When Ti4CuO2 (P21/m) (no spin) is calculated with DFT (r2SCAN), the ΔH$_f$ is -1.58 eV per atom.
We ran hybrid DFT (HSE06) on ZnTbCsO$_3$ (Cmcm, orthorhombic) (remark: 4f levels left out) and found that its calculated energy gap is 4.52 eV.
When HfZr4N4 (I4/m) is calculated with DFT (r2SCAN), the bulk elastic modulus is 223 GPa.
When AlLa$_3$O$_6$ (Cmc2$_1$, orthorhombic) is calculated with DFT (r2SCAN), the bulk elastic modulus is 125 GPa.
We ran DFT (r2SCAN) on ZrTiZn2 (P4/mmm) and found that its theoretical density is 6.69 g/cm^3, its energy relative to the most stable decomposition products is 19 meV/atom, its cohesive energy E$_c$ is 3.60 eV per atom and its DOS at the Fermi level is 0.18 per eV per atom.
We ran DFT (r2SCAN) on BeMgSe$_2$ (I$\bar{4}$2d, tetragonal) and found that its r2SCAN-calculated ε$_{inf}$ is 4.94.
We ran DFT (r2SCAN) on Ga$_3$ZnTi$_5$ (P6$_3$/mcm, hexagonal) and found that its theoretical density is 6.01 g/cm^3, its energy relative to the most stable decomposition products is 15 meV/atom, its cohesive energy E$_c$ is 4.17 eV per atom and its DOS at the Fermi level is 0.66 per eV per atom.
When Ga$_9$Ir$_3$Sr$_2$ (C2/c, monoclinic) is calculated with DFT (r2SCAN), the second-largest principal plasma energy ħω_p as a fraction of the largest is 0.93, the total solar absorptance of a smooth, flat surface is 47 %, the T$_{vis}$ (daylight, 10 nm thick film) is 28 %, the −ε′/ε″ (633 nm) is 0.00, the power reflection coefficient at 633 nm is 44 % and the difference in reflectivity between polarization directions at a wavelength of 633 nm is 6 points.
When AuPd$_{15}$Ti$_4$ (P4/mmm, tetragonal) is calculated with DFT (r2SCAN), the ΔH$_f$ is -0.57 eV per atom.
When FeZnF$_4$ (P2/c, monoclinic) (temperature: 300, grain: 20) is calculated with r2SCAN+U, the 4-phonon to total scattering rate ratio τ$_{4ph}$⁻¹/τ$_{tot}$⁻¹ for heat-carrying modes (phonon BTE, r2SCAN+U, 300 K) is 10.3 % and the thermal-conductivity-weighted median phonon mean free path Λ$_{50}$ at 300 K (Boltzmann transport, r2SCAN with Hubbard U) is 3.9 nm.
When a (110)-oriented half-Heusler FeTiSb surface is calculated with r2SCAN+rVV10, the surface energy γ is 1.75 J m⁻².
When a (211)-oriented AlCo$_4$Mn$_3$ surface (I4/mmm, tetragonal) is calculated with DFT (r2SCAN), the surface energy γ is 2.40 J m⁻².
We ran Boltzmann equation in PET-MAD, on a structure that the potential relaxed and DFT didn't on Al$_3$CuAs$_2$Te$_2$ (P$\bar{4}$m2, tetragonal) (temperature: 300, grain: 20) and found that its direction-averaged κ$_L$ for 20 nm grains at 300 K from the phonon BTE with an MLIP is 3.20 W/mK.
We ran DFT (r2SCAN) on Ba7Sn3O2 (Cmmm) and found that its theoretical density is 5.57 g/cm^3, its energy relative to the most stable decomposition products is 88 meV/atom, its cohesive energy E$_c$ is 3.88 eV per atom and its DOS at the Fermi level is 0.18 per eV per atom.
When BiSb$_3$Te$_3$ (R$\bar{3}$m, rhombohedral) is calculated with Boltzmann equation in r2SCAN+rVV10, the proportion of κ$_L$ due to wave-like phonon tunnelling at 300 K (Boltzmann equation, r2SCAN) is 13.55 % and the mean fractional phonon linewidth ⟨Γ/ω⟩ at T = 300 K from vdW-corrected r²SCAN is 2.1 %.
When a (110)-oriented Al$_2$Ni$_6$Gd$_3$ surface (Im$\bar{3}$m, cubic) is calculated with DFT (r2SCAN), the surface energy γ is 1.43 J m⁻².
We ran r2SCAN's bands fitted to HSE06's (with spin-orbit coupling) on ordered GaSb$_{0.5}$P$_{0.5}$ (I$\bar{4}$2d, tetragonal) and found that its E$_{CBM}$ − E$_{VBM}$ of the bands used (HSE06+SOC) is 1.52 eV.
We ran MPB, on r2SCAN with the gap of HSE06 on Ba3WO6 (Fm-3m) (gap: HSE06, wavelength: 450, height: 90) and found that its min. pitch of two adjacent waveguides operating at 450 nm is 747 nm.
We ran DFT (r2SCAN) on a (110)-oriented ordered Hf$_{0.2}$Zr$_{0.8}$C surface (I4/mmm, tetragonal) and found that its surface energy γ is 1.74 J m⁻².
When the (210) surface of HfW (Pm-3m) is calculated with DFT (r2SCAN), the work function is 3.64 eV.
We ran DFT (r2SCAN) on a (110)-oriented antiperovskite SnY$_3$C surface and found that its surface energy γ is 1.32 J m⁻².
We ran r2SCAN+rVV10 on Nd4AsTe3 (Cmmm) and found that its ΔH$_f$ is -1.76 eV per atom.
When Bi4SeS2 (R-3m) is calculated with rev-vdW-DF2, the average volume per atom is 29.1 Å³ per atom.
When a (111)-oriented ε-iron monosilicide surface (P2$_1$3, cubic) is calculated with DFT (r2SCAN), the surface energy γ is 2.25 J m⁻².